Crystal  Space group  Functional  Mean atomic volume [Å3/atom]
Pt2RhAuZn2  I4/mmm  r²SCAN+SOC  14.6